Relaxed structures from a DFT study of an As vacancy near the interface of HfO2 on In-terminated InAs(001)

They can include metastable forms and reference structures, such as a clean host or a free molecule. Learned potentials proposed many of the starting structures, and made any amorphous part.

A periodic cell (As39H2Hf42In48O95, charge -1), relaxed in r2SCAN:
226
Lattice="12.2171 0 0 0 12.2171 0 -0.5656 0.4822 28.2393" pbc="T T T"
O 0.912 0.707 0.049
In 0.185 9.572 0.001
In 5.743 9.661 -0.002
In 12.066 2.744 0.278
In 5.903 3.239 0.256
In 8.618 6.918 0.43
In 9.286 11.888 0.474
In 2.831 0.066 0.833
In 2.752 6.571 0.805
As 1.214 4.644 1.725
As 7.363 4.926 1.717
As 10.657 8.012 1.656
As 7.351 10.8 1.829
As 10.38 1.601 1.866
As 4.523 8.086 1.896
As 4.562 1.638 1.979
As 1.291 10.676 2.195
In 11.922 6.26 3.224
In 2.885 3.231 3.268
In 8.862 3.307 3.253
In 9.027 9.322 3.344
In 5.896 6.381 3.389
In 5.972 0.094 3.542
In 11.897 0.11 3.521
In 3.014 9.326 3.679
As 1.383 1.665 4.833
As 10.49 4.696 4.797
As 4.3 4.838 4.822
As 7.453 1.786 4.894
As 1.258 7.733 4.863
As 7.501 7.819 4.904
As 10.231 10.938 5.097
As 4.66 10.759 5.239
In 12.047 3.181 6.34
In 5.841 3.307 6.32
In 8.99 6.206 6.344
In 2.908 0.152 6.407
In 2.765 6.26 6.433
In 11.952 9.333 6.353
In 8.578 0.255 6.786
In 6.353 9.241 6.9
As 10.519 1.699 7.894
As 4.375 1.759 7.893
As 7.396 4.769 7.904
As 4.375 7.74 7.903
As 10.476 7.752 7.879
As 1.355 10.8 7.875
As 1.257 4.735 7.958
In 6.315 0.227 8.917
In 8.562 9.149 9.102
In 9.034 3.294 9.369
In 2.961 9.343 9.432
In 11.948 12.25 9.369
In 2.798 3.198 9.468
In 5.812 6.217 9.482
In 12.013 6.349 9.505
As 10.411 10.559 10.726
As 4.655 10.93 10.716
As 7.48 1.725 10.78
As 1.245 1.595 10.885
As 4.247 4.775 11.037
As 10.449 4.825 10.99
As 7.368 7.705 11.027
As 1.372 7.876 11.014
In 8.966 12.227 12.102
In 2.932 12.3 12.235
In 5.967 3.257 12.3
In 11.938 3.163 12.375
In 5.934 9.371 12.493
In 2.772 6.348 12.649
In 8.916 6.274 12.613
In -0.125 9.369 12.619
As 4.476 1.64 13.668
As 10.228 1.64 13.701
As 7.71 10.808 13.883
As 1.228 4.59 14.016
As 7.329 4.659 14.112
As 4.313 7.97 14.147
As 1.524 11.029 14.104
As 10.562 7.68 14.158
In 6.004 12.345 15.108
In 3.078 3.16 15.223
In 11.878 0.422 15.261
In 8.537 2.704 15.472
In 11.51 5.557 15.504
In 5.597 6.093 15.469
In 9.385 9.505 15.642
In 3.224 9.717 15.915
O 11.094 10.809 16.019
O 10.08 4.128 16.111
O 3.915 4.907 16.052
O 5.145 10.812 16.222
O 6.684 1.684 16.439
O 2.728 1.709 16.611
O -0.141 1.993 16.772
H 8.259 9.347 16.941
O 9.418 1.704 17.181
O 1.574 9.278 17.296
O 5.618 6.341 17.635
O 10.921 8.349 17.588
O 11.784 5.372 17.684
O 8.433 6.541 17.652
Hf -0.275 10.114 17.722
Hf 10.711 3.222 17.813
O 4.126 9.053 17.803
Hf 1.452 1.692 18.023
Hf 3.866 5.301 18.059
Hf 5.67 10.369 18.175
Hf 5.841 1.819 18.266
O 4.702 3.371 18.299
O 0.791 11.948 18.294
O 2.279 3.929 18.542
Hf 10.239 6.727 18.5
O 7.525 11.406 18.523
O 4.901 12.294 18.492
O 10.118 10.901 18.602
O 2.291 6.551 18.686
Hf 9.077 0.501 18.793
Hf 7.075 6.813 18.988
O 6.908 8.891 18.989
O 9.747 4.591 19.142
Hf 2.576 8.687 19.072
O 0.109 3.091 19.198
O 7.552 2.037 19.264
Hf 0.764 5.163 19.433
O 10.03 2.123 19.64
O 2.604 1.309 19.677
O 0.465 9.617 19.669
Hf 8.636 9.967 19.715
O 2.9 10.601 19.75
O 9.019 7.787 19.861
O 4.36 5.133 20.039
O 11.755 6.862 19.977
O 7.235 5.085 20.077
Hf 3.475 3.231 20.225
O 4.335 7.928 20.186
O 5.335 10.466 20.245
Hf 8.466 3.511 20.317
O 5.051 1.907 20.423
Hf 1.216 11.498 20.401
Hf 4.234 12.14 20.46
O 11.729 12.529 20.579
O 9.002 11.856 20.733
O 2.137 4.917 20.981
Hf 11.531 2.383 21.104
O 1.836 7.865 21.111
O 10.219 9.544 21.233
Hf -0.061 8.422 21.266
O -0.298 4.546 21.39
Hf 3.459 6.521 21.409
O 6.875 7.318 21.477
Hf 5.609 8.917 21.504
O 7.668 9.781 21.695
O 1.222 2.528 21.827
O 2.64 12.18 21.824
O 5.801 12.359 21.905
O 9.718 3.247 21.986
O 6.967 3.299 22.032
O 8.878 5.867 22.045
Hf 8.873 7.971 22.015
Hf 10.564 11.519 22.085
O 0.393 10.452 22.17
O 3.724 2.931 22.272
Hf 6.903 5.316 22.338
O 4.995 5.623 22.509
Hf 5.502 1.976 22.597
O 11.174 1.178 22.709
O 10.856 7.459 22.655
Hf 10.556 5.104 22.815
O 4.22 8.07 22.783
Hf 1.412 4.478 22.878
Hf 2.311 1.463 23.227
O 5.58 10.116 23.242
Hf 7.146 11.422 23.169
O 2.726 5.895 23.309
O 9.026 12.269 23.403
O 0.081 5.641 23.837
Hf 9.829 1.951 23.991
O 8.599 8.075 23.976
O 4.082 1.065 24.088
O 6.693 1.074 24.093
O 11.084 3.521 24.136
O 10.83 10.629 24.054
O 0.999 0.427 24.339
O 1.873 3.177 24.315
O 6.856 5.364 24.348
Hf 4.523 6.162 24.425
Hf 0.713 10.596 24.382
Hf 4.257 9.271 24.569
O 9.825 5.753 24.683
O 0.381 8.59 24.711
O 2.735 10.592 24.713
Hf 10.588 7.838 24.812
O 8.379 3.038 24.89
O 7.755 10.55 24.971
O 5.755 7.83 25.072
O 3.182 7.662 25.266
O 4.129 4.554 25.412
O 10.636 0.955 25.531
Hf 11.579 4.818 25.727
Hf 7.473 8.595 25.731
Hf 9.613 11.21 25.679
Hf 8.254 4.885 25.901
Hf 7.004 1.832 25.957
Hf 3.898 12.273 26.009
Hf 1.347 7.383 26.126
O 9.698 9.14 26.051
O 5.029 10.451 26.07
O 1.37 5.349 26.199
Hf 0.352 1.008 26.298
Hf 2.54 3.677 26.29
O 11.526 6.829 26.262
O 0.221 11.115 26.334
O 2.42 1.469 26.441
O 0.255 3.127 26.586
O 8.094 6.774 26.625
O 8.219 0.495 26.657
O 5.278 1.266 26.696
O 6.907 3.646 26.978
O 10.019 4.353 26.965
H 2.89 6.732 27.45
O 6.926 8.933 27.663
O 10.096 11.19 27.69
O 1.011 8.476 27.764
O 3.461 11.514 27.864
O 3.391 4.029 27.986

A periodic cell (As39H2Hf42In48O95, net moment 1 μB), relaxed in r2SCAN:
226
Lattice="12.2171 0 0 0 12.2171 0 -0.5656 0.4822 28.2393" pbc="T T T"
O 0.901 0.715 0.05
In 5.92 3.272 0.244
In 12.057 2.756 0.256
In 8.636 6.9 0.413
In 9.306 11.887 0.461
In 2.878 0.106 0.753
In 2.779 6.557 0.789
As 10.689 7.976 1.616
As 1.239 4.633 1.714
As 7.384 4.931 1.735
As 7.37 10.794 1.811
As 10.391 1.606 1.853
As 4.559 8.063 1.883
As 4.591 1.659 1.954
As 1.379 10.682 2.116
In 11.943 6.239 3.204
In 2.92 3.242 3.256
In 8.872 3.291 3.262
In 9.05 9.285 3.269
In 12.013 0.132 3.394
In 5.922 6.389 3.409
In 5.988 0.102 3.499
In 3.035 9.311 3.631
As 1.4 1.691 4.818
As 10.487 4.71 4.798
As 4.358 4.803 4.843
As 1.313 7.697 4.832
As 7.487 1.727 4.913
As 7.517 7.872 4.913
As 10.427 10.859 4.903
As 4.643 10.795 5.188
In 12.05 3.196 6.328
In 5.921 3.284 6.343
In 8.997 6.241 6.335
In 12.012 9.28 6.315
In 2.871 0.129 6.376
In 2.833 6.268 6.424
In 8.856 12.298 6.526
In 6.367 9.403 6.837
As 10.514 1.677 7.862
As 4.291 1.805 7.861
As 1.237 4.795 7.938
As 7.39 4.817 7.905
As 4.429 7.814 7.876
As 10.454 7.805 7.872
As 1.324 10.808 7.868
In 8.606 9.314 9.083
In 8.994 3.273 9.292
In 2.858 9.276 9.386
In 11.947 12.278 9.38
In 2.738 3.272 9.472
In 5.812 6.281 9.489
In 11.946 6.355 9.499
In 5.616 0.416 9.596
As 7.487 1.729 10.813
As 10.433 10.593 10.754
As 1.221 1.635 10.894
As 4.251 4.806 11.025
As 10.388 4.797 10.959
As 1.319 7.846 11.027
As 7.386 7.792 10.982
As 4.399 10.771 10.955
In 8.941 12.189 12.153
In 5.96 3.307 12.332
In 11.895 3.184 12.38
In 2.783 12.343 12.373
In 8.892 6.298 12.572
In 5.975 9.326 12.605
In 2.751 6.338 12.655
In -0.142 9.361 12.651
As 4.468 1.655 13.666
As 10.189 1.654 13.702
As 1.212 4.581 14.019
As 7.717 10.791 13.956
As 7.336 4.691 14.122
As 10.541 7.659 14.154
As 4.279 7.954 14.169
As 1.442 11.023 14.188
In 5.985 12.35 15.118
In 3.07 3.163 15.235
In 11.8 0.431 15.3
In 8.514 2.705 15.49
In 11.494 5.543 15.508
In 5.583 6.092 15.484
In 9.415 9.413 15.75
In 3.215 9.716 15.939
O 11.06 10.799 16.042
O 10.06 4.122 16.117
O 3.901 4.908 16.055
O 5.122 10.815 16.222
O 6.677 1.697 16.434
O 2.719 1.702 16.606
O -0.151 1.998 16.774
H 8.173 9.321 16.943
O 9.419 1.69 17.181
O 1.565 9.264 17.304
O 5.613 6.336 17.639
O 10.881 8.355 17.556
O 11.775 5.369 17.68
O 8.425 6.539 17.653
Hf -0.271 10.121 17.736
Hf 10.701 3.222 17.823
O 4.126 9.046 17.808
Hf 1.446 1.69 18.022
Hf 3.859 5.298 18.067
Hf 5.669 10.365 18.179
Hf 5.836 1.822 18.273
O 4.691 3.366 18.294
O 0.78 11.942 18.283
O 2.272 3.924 18.544
Hf 10.231 6.721 18.501
O 7.524 11.399 18.524
O 4.903 12.293 18.49
O 10.113 10.89 18.613
O 2.285 6.546 18.688
Hf 9.075 0.494 18.801
Hf 7.069 6.807 18.995
O 6.898 8.885 19.007
O 9.744 4.595 19.147
Hf 2.576 8.678 19.082
O 0.104 3.088 19.196
O 7.552 2.035 19.264
Hf 0.759 5.162 19.436
O 10.026 2.123 19.641
O 2.595 1.297 19.674
O 0.459 9.614 19.671
Hf 8.63 9.962 19.727
O 2.895 10.599 19.744
O 9.019 7.784 19.859
O 4.356 5.124 20.042
O 11.753 6.869 19.967
O 7.232 5.078 20.076
Hf 3.465 3.226 20.229
O 4.335 7.918 20.182
O 5.33 10.464 20.241
Hf 8.464 3.506 20.323
O 5.045 1.905 20.419
Hf 1.217 11.498 20.405
Hf 4.233 12.137 20.458
O 11.726 12.525 20.57
O 8.997 11.853 20.742
O 2.134 4.918 20.983
Hf 11.534 2.378 21.104
O 1.838 7.863 21.11
O 10.22 9.539 21.239
Hf -0.06 8.419 21.271
O -0.296 4.544 21.384
Hf 3.462 6.515 21.412
O 6.878 7.309 21.474
Hf 5.614 8.911 21.496
O 7.671 9.772 21.695
O 1.23 2.528 21.818
O 2.642 12.174 21.824
O 5.803 12.358 21.899
O 9.724 3.238 21.989
O 6.972 3.293 22.029
O 8.882 5.857 22.039
Hf 8.876 7.961 22.015
Hf 10.567 11.514 22.087
O 0.399 10.453 22.167
O 3.726 2.929 22.272
Hf 6.906 5.311 22.337
O 5 5.617 22.51
Hf 5.505 1.973 22.596
O 11.19 1.17 22.71
O 10.86 7.449 22.651
Hf 10.562 5.099 22.811
O 4.226 8.066 22.775
Hf 1.417 4.473 22.88
Hf 2.316 1.461 23.222
O 5.586 10.113 23.231
Hf 7.152 11.421 23.162
O 2.732 5.887 23.312
O 9.035 12.266 23.406
O 0.089 5.642 23.832
Hf 9.841 1.947 23.988
O 8.606 8.065 23.974
O 4.084 1.064 24.085
O 6.698 1.071 24.088
O 11.101 3.516 24.129
O 10.842 10.629 24.052
O 1.019 0.426 24.349
O 1.882 3.168 24.318
O 6.864 5.353 24.347
Hf 4.53 6.151 24.427
Hf 0.726 10.593 24.38
Hf 4.268 9.261 24.558
O 9.835 5.745 24.681
O 0.39 8.588 24.704
O 2.748 10.586 24.709
Hf 10.597 7.833 24.811
O 8.391 3.032 24.887
O 7.763 10.544 24.96
O 5.764 7.82 25.063
O 3.194 7.654 25.26
O 4.143 4.541 25.413
O 10.645 0.951 25.531
Hf 11.595 4.814 25.718
Hf 7.479 8.592 25.721
Hf 9.619 11.205 25.671
Hf 8.264 4.88 25.891
Hf 7.013 1.828 25.953
O 9.706 9.136 26.046
Hf 3.917 12.257 25.991
Hf 1.359 7.378 26.116
O 5.055 10.442 26.051
O 1.385 5.345 26.191
Hf 0.353 1.004 26.3
Hf 2.551 3.671 26.292
O 11.537 6.824 26.257
O 0.237 11.11 26.331
O 2.434 1.45 26.483
O 0.273 3.125 26.578
O 8.101 6.766 26.614
O 8.227 0.489 26.65
O 5.288 1.258 26.683
O 6.92 3.644 26.978
O 10.038 4.346 26.964
H 2.913 6.724 27.435
O 6.944 8.924 27.66
O 10.11 11.183 27.683
O 1.032 8.464 27.757
O 3.504 11.495 27.85
O 3.401 4.042 27.988
In -0.362 10.045 28.217
In 5.201 10.134 28.219

A periodic cell (As39H2Hf42In48O95, net moment 1 μB), relaxed in r2SCAN:
226
Lattice="12.2171 0 0 0 12.2171 0 -0.5656 0.4822 28.2393" pbc="T T T"
O 0.86 0.738 0.038
In 12.02 2.765 0.249
In 5.894 3.324 0.246
In 8.602 6.925 0.428
In 9.267 11.901 0.458
In 2.83 0.119 0.756
In 2.741 6.545 0.782
As 1.179 4.653 1.718
As 10.634 8.013 1.655
As 10.335 1.634 1.849
As 7.342 4.979 1.766
As 7.339 10.793 1.809
As 4.547 1.699 1.925
As 4.509 8.066 1.879
As 1.259 10.722 2.087
In 2.877 3.268 3.246
In 11.881 6.255 3.218
In 8.835 3.325 3.271
In 8.996 9.313 3.328
In 5.96 0.139 3.443
In 11.91 0.152 3.432
In 5.891 6.451 3.455
In 2.884 9.297 3.538
As 1.314 1.744 4.796
As 4.321 4.826 4.837
As 10.406 4.772 4.835
As 7.44 1.751 4.893
As 1.241 7.705 4.855
As 7.42 7.984 5.022
As 4.414 10.883 4.989
As 10.325 10.902 4.999
In 11.994 3.238 6.329
In 5.825 3.251 6.338
In 12.008 9.356 6.342
In 2.82 0.241 6.36
In 2.789 6.267 6.422
In 8.877 6.274 6.39
In 8.747 0.183 6.62
In 5.946 9.569 6.714
As 4.416 1.652 7.901
As 10.539 1.674 7.892
As 1.309 4.701 7.947
As 7.401 4.713 7.909
As 10.536 7.732 7.871
As 4.377 7.775 7.914
As 1.404 10.787 7.874
In 6.19 11.999 8.788
In -0.152 12.295 9.34
In 8.996 3.189 9.386
In 5.871 6.234 9.423
In 2.877 3.169 9.452
In -0.165 6.254 9.511
In 2.918 9.281 9.499
In 9.299 8.922 9.802
As 7.386 1.511 10.602
As 4.589 10.847 10.803
As 1.302 1.62 10.906
As 4.319 4.78 10.997
As 10.419 4.766 10.975
As 10.703 10.731 11.023
As 7.382 7.694 11.074
As 1.349 7.809 11.066
In 5.995 3.147 12.192
In 8.89 12.248 12.155
In 2.935 12.295 12.287
In 11.946 3.154 12.379
In 5.951 9.38 12.575
In 8.922 6.193 12.659
In 2.817 6.293 12.652
In 0.023 9.32 12.815
As 4.515 1.627 13.674
As 10.22 1.651 13.702
As 7.762 10.755 13.943
As 1.252 4.556 14.016
As 7.295 4.585 14.066
As 10.576 7.631 14.182
As 4.32 7.94 14.161
As 1.573 11.064 14.201
In 6.044 12.324 15.115
In 3.109 3.141 15.227
In 11.841 0.422 15.288
In 8.54 2.702 15.484
In 11.538 5.521 15.512
In 5.609 6.06 15.466
In 9.454 9.388 15.78
In 3.248 9.713 15.94
O 3.918 4.898 16.049
O 11.107 10.786 16.021
O 10.076 4.126 16.117
O 5.168 10.8 16.224
O 6.696 1.679 16.439
O 2.739 1.698 16.612
O -0.136 1.999 16.769
H 8.182 9.343 16.942
O 9.432 1.692 17.178
O 1.572 9.26 17.307
O 5.625 6.33 17.627
O 8.433 6.55 17.645
O 10.88 8.367 17.557
O 11.788 5.373 17.682
Hf -0.25 10.131 17.737
Hf 10.711 3.221 17.822
O 4.131 9.052 17.811
Hf 1.458 1.699 18.02
Hf 3.868 5.299 18.058
Hf 5.679 10.369 18.182
Hf 5.841 1.818 18.265
O 4.701 3.369 18.29
O 0.788 11.948 18.285
O 2.279 3.924 18.538
Hf 10.236 6.725 18.497
O 7.526 11.405 18.527
O 4.901 12.292 18.49
O 10.115 10.899 18.596
O 2.294 6.547 18.687
Hf 9.078 0.5 18.796
Hf 7.074 6.813 18.987
O 6.905 8.889 19.007
O 9.745 4.599 19.138
Hf 2.577 8.683 19.083
O 0.109 3.093 19.197
O 7.554 2.04 19.259
Hf 0.767 5.166 19.434
O 10.028 2.13 19.638
O 2.597 1.303 19.678
O 0.461 9.621 19.675
Hf 8.639 9.967 19.722
O 2.895 10.602 19.75
O 9.023 7.784 19.858
O 4.361 5.129 20.035
O 11.757 6.873 19.964
O 7.234 5.088 20.073
Hf 3.475 3.231 20.223
O 4.337 7.924 20.183
O 5.332 10.468 20.247
Hf 8.463 3.514 20.315
O 5.05 1.908 20.417
Hf 1.219 11.506 20.411
Hf 4.234 12.141 20.458
O 11.729 12.533 20.573
O 9.003 11.858 20.733
O 2.139 4.916 20.98
Hf 11.531 2.385 21.104
O 1.836 7.866 21.108
O 10.219 9.546 21.232
Hf -0.062 8.423 21.27
O -0.299 4.552 21.384
Hf 3.461 6.519 21.407
O 6.876 7.317 21.476
Hf 5.611 8.917 21.5
O 7.669 9.783 21.697
O 1.22 2.533 21.824
O 2.642 12.18 21.828
O 5.797 12.364 21.905
O 9.715 3.249 21.984
O 6.968 3.301 22.027
O 8.876 5.868 22.041
Hf 8.87 7.972 22.015
Hf 10.562 11.523 22.084
O 0.393 10.461 22.169
O 3.723 2.931 22.268
Hf 6.902 5.319 22.336
O 4.994 5.62 22.507
Hf 5.502 1.981 22.595
O 11.171 1.181 22.708
O 10.853 7.46 22.65
Hf 10.556 5.109 22.809
O 4.222 8.068 22.777
Hf 1.412 4.48 22.877
Hf 2.312 1.47 23.222
O 5.576 10.119 23.235
Hf 7.14 11.427 23.167
O 2.725 5.896 23.306
O 9.021 12.273 23.401
O 0.081 5.647 23.829
Hf 9.814 1.963 23.977
O 8.596 8.08 23.975
O 10.825 10.635 24.047
O 4.077 1.072 24.093
O 6.692 1.085 24.091
O 11.08 3.527 24.13
O 1.007 0.44 24.345
O 1.875 3.179 24.317
O 6.854 5.373 24.347
Hf 4.522 6.164 24.422
Hf 0.71 10.607 24.377
Hf 4.253 9.273 24.559
O 9.823 5.76 24.68
O 0.377 8.602 24.701
O 2.729 10.594 24.71
Hf 10.584 7.849 24.808
O 8.373 3.052 24.891
O 7.747 10.556 24.969
O 5.752 7.835 25.069
O 3.18 7.665 25.258
O 4.132 4.553 25.407
O 10.622 0.969 25.521
Hf 11.581 4.829 25.715
Hf 7.468 8.602 25.727
Hf 9.602 11.223 25.665
Hf 8.251 4.899 25.894
Hf 6.989 1.852 25.957
O 9.699 9.151 26.048
Hf 3.895 12.273 26
Hf 1.343 7.395 26.114
O 5.026 10.456 26.059
O 1.371 5.362 26.183
Hf 0.33 1.027 26.288
Hf 2.536 3.69 26.291
O 11.523 6.838 26.254
O 0.202 11.13 26.323
O 2.414 1.469 26.488
O 8.205 0.514 26.648
O 0.258 3.145 26.574
O 8.09 6.783 26.628
O 5.269 1.268 26.689
O 6.899 3.672 26.985
O 10.023 4.359 26.965
H 2.883 6.748 27.427
O 6.913 8.938 27.66
O 10.069 11.198 27.678
O 0.998 8.479 27.756
O 3.467 11.51 27.859
O 3.376 4.104 27.982
In -0.411 10.051 28.195
In 5.161 10.137 28.222

A periodic cell (As39H2Hf42In48O95, net moment 1 μB), relaxed in r2SCAN:
226
Lattice="12.2171 0 0 0 12.2171 0 -0.5656 0.4822 28.2393" pbc="T T T"
O 0.854 0.729 0.038
In 12.015 2.756 0.247
In 5.882 3.264 0.214
In 8.604 6.917 0.42
In 9.284 11.913 0.453
In 2.821 0.109 0.751
In 2.735 6.534 0.779
As 10.645 7.996 1.645
As 1.178 4.639 1.72
As 7.361 4.917 1.702
As 7.345 10.796 1.787
As 10.353 1.624 1.871
As 4.534 1.679 1.933
As 4.502 8.057 1.88
As 1.234 10.725 2.087
In 11.89 6.244 3.226
In 2.858 3.24 3.256
In 8.844 3.319 3.276
In 9.031 9.352 3.289
In 6.006 0.154 3.428
In 5.866 6.331 3.352
In 11.889 0.131 3.487
In 2.857 9.297 3.519
As 1.341 1.697 4.832
As 10.438 4.738 4.84
As 4.297 4.808 4.838
As 7.446 1.766 4.899
As 1.231 7.712 4.864
As 7.523 7.789 4.853
As 4.42 10.906 4.969
As 10.265 10.911 5.052
In 5.711 9.05 6.227
In 5.817 3.248 6.341
In 11.994 3.185 6.349
In 2.733 6.219 6.424
In 8.959 6.232 6.444
In 11.944 9.316 6.361
In 2.831 0.216 6.45
In 8.61 0.159 6.708
As 10.498 1.639 7.893
As 4.45 1.651 7.945
As 7.397 4.712 7.911
As 10.442 7.815 7.944
As 1.349 10.783 7.879
As 1.254 4.702 7.978
As 4.334 7.705 7.965
In 6.364 12.19 8.976
In 9.04 3.237 9.39
In 12.015 12.288 9.388
In 2.871 3.182 9.459
In 5.92 6.226 9.486
In 12.011 6.344 9.516
In 8.852 9.313 9.492
In 2.925 9.359 9.486
As 7.476 1.643 10.751
As 4.642 10.882 10.784
As 1.3 1.625 10.898
As 4.306 4.793 11.006
As 10.45 4.803 10.984
As 1.378 7.847 11.045
As 10.634 10.659 10.955
As 7.411 7.724 11.069
In 8.985 12.256 12.178
In 5.994 3.232 12.273
In 2.946 12.31 12.274
In 11.964 3.172 12.38
In 8.943 6.245 12.641
In 5.949 9.35 12.559
In 2.814 6.323 12.654
In 0 9.346 12.765
As 4.511 1.645 13.675
As 10.254 1.68 13.733
As 7.742 10.786 13.916
As 1.256 4.584 14.021
As 7.335 4.641 14.106
As 10.59 7.661 14.181
As 4.316 7.956 14.173
As 1.58 11.062 14.179
In 6.036 12.34 15.119
In 3.102 3.154 15.232
In 11.877 0.428 15.29
In 8.542 2.715 15.494
In 11.536 5.544 15.519
In 5.611 6.08 15.477
In 9.42 9.462 15.701
In 3.245 9.727 15.939
O 11.109 10.802 16.021
O 10.085 4.138 16.126
O 3.925 4.904 16.057
O 5.172 10.808 16.226
O 6.696 1.686 16.447
O 2.74 1.705 16.615
O -0.13 2.005 16.779
H 8.236 9.335 16.95
O 9.433 1.702 17.186
O 1.577 9.27 17.306
O 5.625 6.34 17.637
O 10.908 8.36 17.581
O 11.795 5.375 17.692
O 8.437 6.544 17.653
Hf -0.259 10.12 17.732
Hf 10.719 3.226 17.825
O 4.134 9.059 17.812
Hf 1.462 1.699 18.027
Hf 3.871 5.304 18.064
Hf 5.683 10.372 18.181
Hf 5.845 1.822 18.272
O 4.705 3.373 18.301
O 0.795 11.952 18.293
O 2.284 3.929 18.545
Hf 10.242 6.728 18.501
O 7.533 11.407 18.527
O 4.906 12.296 18.494
O 10.123 10.905 18.605
O 2.297 6.551 18.694
Hf 9.083 0.504 18.799
Hf 7.079 6.814 18.992
O 6.912 8.892 19.001
O 9.752 4.598 19.148
Hf 2.58 8.687 19.08
O 0.115 3.094 19.206
O 7.558 2.04 19.267
Hf 0.77 5.167 19.44
O 10.033 2.129 19.645
O 2.606 1.308 19.683
O 0.467 9.621 19.676
Hf 8.644 9.968 19.718
O 2.902 10.603 19.754
O 9.025 7.786 19.863
O 4.364 5.134 20.043
O 11.758 6.869 19.977
O 7.236 5.086 20.079
Hf 3.479 3.235 20.227
O 4.338 7.926 20.186
O 5.338 10.469 20.247
Hf 8.469 3.514 20.319
O 5.055 1.911 20.424
Hf 1.22 11.504 20.404
Hf 4.236 12.141 20.46
O 11.73 12.532 20.578
O 9.002 11.858 20.74
O 2.142 4.916 20.988
Hf 11.535 2.385 21.107
O 1.839 7.867 21.115
O 10.222 9.546 21.234
Hf -0.059 8.423 21.269
O -0.294 4.55 21.392
Hf 3.461 6.522 21.412
O 6.877 7.317 21.476
Hf 5.612 8.917 21.5
O 7.671 9.781 21.697
O 1.224 2.532 21.829
O 2.644 12.18 21.829
O 5.8 12.362 21.904
O 9.719 3.248 21.991
O 6.971 3.301 22.033
O 8.878 5.868 22.046
Hf 8.873 7.972 22.014
Hf 10.565 11.522 22.085
O 0.396 10.461 22.172
O 3.727 2.931 22.275
Hf 6.902 5.319 22.333
O 4.995 5.624 22.514
Hf 5.506 1.981 22.594
O 11.177 1.179 22.712
O 10.854 7.46 22.654
Hf 10.559 5.11 22.812
O 4.221 8.072 22.78
Hf 1.414 4.479 22.883
Hf 2.316 1.466 23.221
O 5.581 10.12 23.237
Hf 7.147 11.422 23.156
O 2.728 5.895 23.316
O 9.026 12.27 23.411
O 0.083 5.648 23.835
Hf 9.82 1.963 23.976
O 8.597 8.078 23.977
O 10.829 10.63 24.048
O 4.078 1.069 24.1
O 6.693 1.079 24.088
O 11.086 3.526 24.134
O 1.01 0.436 24.347
O 1.878 3.175 24.321
O 6.855 5.37 24.349
Hf 4.524 6.161 24.429
Hf 0.715 10.603 24.372
Hf 4.255 9.273 24.558
O 9.824 5.756 24.684
O 0.38 8.599 24.702
O 2.732 10.593 24.713
Hf 10.586 7.846 24.809
O 8.376 3.047 24.888
O 7.749 10.553 24.966
O 5.754 7.835 25.069
O 3.185 7.665 25.264
O 4.132 4.554 25.423
O 10.624 0.968 25.524
Hf 11.58 4.827 25.719
Hf 7.47 8.601 25.723
Hf 9.603 11.221 25.658
Hf 6.993 1.844 25.947
Hf 8.249 4.895 25.888
O 9.701 9.15 26.05
Hf 3.9 12.276 26.002
Hf 1.345 7.391 26.111
O 5.031 10.46 26.059
O 1.37 5.359 26.187
Hf 0.33 1.02 26.286
Hf 2.53 3.685 26.292
O 11.523 6.837 26.257
O 0.207 11.125 26.324
O 2.414 1.462 26.496
O 8.208 0.511 26.647
O 0.26 3.141 26.577
O 8.094 6.78 26.623
O 5.27 1.279 26.7
O 6.898 3.661 26.97
O 10.024 4.352 26.969
H 2.886 6.738 27.43
O 6.912 8.93 27.662
O 10.071 11.194 27.676
O 1.002 8.474 27.756
O 3.467 11.502 27.862
O 3.362 4.083 27.993
In -0.415 10.039 28.184
In 5.156 10.125 28.214
